| Crystal | System | Method | Interatomic distance of the newly created P-B bond in the reaction product [Å] | Interatomic distance of the newly created H-Ge bond in the reaction product [Å] |
|---|---|---|---|---|
| clean Ge(001)-(2×1) surface | reaction PH3(g) → PH2* + H* (dissociative adsorption; PH2 goes to the B atom and H to the Ge atom) at the two atoms of one dimer (bare Ge and bare B), lateral cell area of 2.56 nm² | r²SCAN+rVV10 | 1.96 | 1.54 |